At the DFT (r2SCAN) level, LuPb₃ [Pm3̄m, no. 221] shows a ratio of the density of states at the Fermi level to its mean on the fuller side of 1.07 and a mean density of states on the fuller side of 0.59 per eV per atom.